{"compound": "RaCa2O3", "space_group": "P-3m1, trigonal", "method": "r2SCAN meta-GGA", "V/N [Å3/atom]": 16.7}